r2SCAN gives Co₂Ge₃O₈ (space group C2/m) (remark: doubtful) a hole mass (harmonic mean over directions) of 3.615 m_e. r2SCAN predicts that Na₃LiAu₄Br₈ (space group R-3m) (remark: doubtful) has a hole mass (harmonic mean over directions) of 1.590 m_e. r2SCAN predicts that CuAlF₆ (space group R-3) (remark: doubtful) has a hole mass (harmonic mean over directions) of 5.303 m_e. r2SCAN predicts that NaHClBr (space group Cm) has a hole mass (harmonic mean over directions) of 1.875 m_e. r2SCAN gives Be₂HgZnTe₄ (space group P3m1) a hole mass (harmonic mean over directions) of 0.303 m_e. SOGGA predicts that Cs2CeIBr5 (space group Cm) (remark: doubtful) has a hole mass (harmonic mean over directions) of 2.922 m_e. TM predicts that MgAl₂Se₃S (space group Cm) (remark: doubtful) has a hole mass (harmonic mean over directions) of 0.755 m_e. PBEsol+D3(BJ) gives tin disulfide (SnS₂) (space group R-3m) a hole mass (harmonic mean over directions) of 1.561 m_e. HLE17 predicts that Sr₃AsSb (space group Pmmn) has a hole mass (harmonic mean over directions) of 1.044 m_e. OFR2 predicts that AuN₂Se (space group P-1) has a hole mass (harmonic mean over directions) of 1.881 m_e. PBEsol gives AgBC4P4 (space group P-43m) (remark: doubtful) a hole mass (harmonic mean over directions) of 1.327 m_e. rVV10 gives Sb₆S₄Se₂Te₃ (space group Cm) (remark: doubtful: the gap is so narrow that the bands may be inverted) a hole mass (harmonic mean over directions) of 0.352 m_e. r2SCAN predicts that Pt₄SnGe₃Se₄ (space group P1) has a hole mass (harmonic mean over directions) of 0.310 m_e and an energy of mixing from PtSnSe and PtGeSe in the Pca21 structure of 17.26 meV/atom. HISS+SOC gives a sheet of La2PbI2 (space group P-3m1) (2 layers) (remark: doubtful: the gap is so narrow that the bands may be inverted) a hole mass (harmonic mean over directions) of 0.333 m_e. LDA predicts that Ga₂Se₅ (space group C2/m) has a hole mass (harmonic mean over directions) of 0.681 m_e. MS1 predicts that K₄AuCuAsP (space group Cm) has a hole mass (harmonic mean over directions) of 1.744 m_e. r2SCAN predicts that In₃Al₃GaP₂As₅ (space group Cm) has a hole mass (harmonic mean over directions) of 0.220 m_e, a shear modulus (Hill average) of 39.29 GPa, a Young's modulus (Hill average) of 99.30 GPa, an energy of mixing from In3Al4P2As5 and In3Ga4P2As5 in the Cm structure of 1.678 meV/atom, a Poisson's ratio (Hill average) of 0.264 and a Vickers hardness (empirical estimate) of 5.933 GPa. GLLB-SC gives Ga₅ScN₆ (space group C2/m) a hole mass (harmonic mean over directions) of 0.682 m_e. GLLB-SC gives Ga₆Se₅S (space group Cm) a hole mass (harmonic mean over directions) of 0.368 m_e. r2SCAN gives Ag₃PS₃ (space group R3c) a hole mass (harmonic mean over directions) of 0.566 m_e. PBEsol predicts that BeZnTe₂ (space group Cm) has a hole mass (harmonic mean over directions) of 0.274 m_e, a shear modulus (Hill average) of 31.11 GPa, a Young's modulus (Hill average) of 78.54 GPa, a Poisson's ratio (Hill average) of 0.262 and a longitudinal speed of sound in a polycrystal of 4.184 km/s. PBEsol predicts that SrLa2S2F4 (space group I4/mmm) has a hole mass (harmonic mean over directions) of 0.626 m_e, a shear modulus (Hill average) of 46.85 GPa, a Young's modulus (Hill average) of 120.3 GPa, an elastic constant C11 of 157.1 GPa and an elastic constant C12 of 58.52 GPa. r2SCAN predicts that Sr₂HfPbO₆ (space group P2₁/c) (remark: doubtful) has a hole mass (harmonic mean over directions) of 1.113 m_e. PBEsol gives Be₂SnGeP₄ (space group I-4) a hole mass (harmonic mean over directions) of 0.238 m_e, a shear modulus (Hill average) of 56.68 GPa, a Young's modulus (Hill average) of 138.7 GPa, an elastic constant C11 of 138.6 GPa, an elastic constant C12 of 56.71 GPa and an elastic constant C13 of 55.48 GPa. rVV10 predicts that InGaSe₃ (space group P2₁/m) (remark: doubtful: the gap is so narrow that the bands may be inverted) has a hole mass (harmonic mean over directions) of 0.570 m_e. PBEsol gives ZnGePAs (space group Cc) a hole mass (harmonic mean over directions) of 0.131 m_e, a shear modulus (Hill average) of 45.26 GPa, a Young's modulus (Hill average) of 113.4 GPa, a Poisson's ratio (Hill average) of 0.253, a longitudinal speed of sound in a polycrystal of 5.332 km/s and a transverse speed of sound in a polycrystal of 3.067 km/s. r2SCAN+D4 gives Cd₂Zn₂S₃Se (space group R3m) a hole mass (harmonic mean over directions) of 0.372 m_e. PBEsol+D3(BJ) predicts that CsRbSr₂Cl₆ (space group Cmmm) (remark: doubtful) has a hole mass (harmonic mean over directions) of 1.666 m_e. optPBE-vdW predicts that CoRhAs₂P₂ (space group Pc) has a hole mass (harmonic mean over directions) of 0.618 m_e and a median energy of the optical transitions of 2.675 eV. LDA predicts that KNaLi₄Ag₂I₈ (space group Cm) has a hole mass (harmonic mean over directions) of 1.476 m_e. PBEsol+D3(BJ) predicts that a 2D form of Ag₂TeCl₆ (space group R-3) (1L) has a hole mass (harmonic mean over directions) of 2.913 m_e. rSCAN gives a 2D form of alpha-magnesium chloride (space group R-3m) (2 monolayers) a hole mass (harmonic mean over directions) of 6.405 m_e.